ScSnSbS4, ultrathin sheet by DFT (LDA) → average in-plane Young's modulus Y_2D 101.9 N/m
MoS2, ultrathin sheet by Stillinger-Weber (force field) → average in-plane Young's modulus Y_2D 97.69 N/m
CdCl2, ultrathin sheet by DFT-PBEsol → average in-plane Young's modulus Y_2D 26.80 N/m
InTe, sheet by DFT-PBE → average in-plane Young's modulus Y_2D 40.69 N/m
MoSe2, ultrathin sheet by GFN1-xTB (tight binding) → average in-plane Young's modulus Y_2D 74.28 N/m
HfS2, sheet by optB88-vdW → average in-plane Young's modulus Y_2D 80.57 N/m
PbS, ultrathin sheet by PET-OMat-S (machine-learned potential) → average in-plane Young's modulus Y_2D 48.61 N/m
Ge2In2S5, ultrathin sheet by PET-OMAD-S (machine-learned potential) → average in-plane Young's modulus Y_2D 88.12 N/m
C, ultrathin sheet by DFT-PBEsol → average in-plane Young's modulus Y_2D 342.5 N/m
PtSe2, ultrathin sheet by GFN1-xTB (tight binding) → average in-plane Young's modulus Y_2D 46.28 N/m
Pb2NBr, sheet by DFT-PBE → average in-plane Young's modulus Y_2D 35.55 N/m
MoSSe, ultrathin sheet by DFT-r2SCAN → average in-plane Young's modulus Y_2D 120.8 N/m